NiMo2O7 (P63/mmc) by r2SCAN+U (remark: the magnetic order is undecided) → largest atomic magnetic moment 1.72 Bohr magnetons, saturation magnetic polarisation J_s 0.11 T, energy of the lowest non-ferromagnetic order relative to the ferromagnetic state 0.0 meV per magnetic atom